Calculated properties

Calculations on NaLi₂O₃ [R32] with r2SCAN meta-GGA yield a hole mass (harmonic mean over directions) of 2.295 m_e and a highest zone-centre vibration of the computed cell of 796.5 cm⁻¹. Calculations on AgGa₃As₂S₂ [P4̄m2] with r2SCAN meta-GGA yield a hole mass (harmonic mean over directions) of 0.213 m_e. With DFT (PBEsol), we obtain for Li₂ZnGeTe₄ [I4̄2m] (remark: doubtful) a hole mass (harmonic mean over directions) of 0.272 m_e. With r²SCAN+D3(BJ), we obtain for Y₂OS₂ [Ibam] a hole mass (harmonic mean over directions) of 0.502 m_e.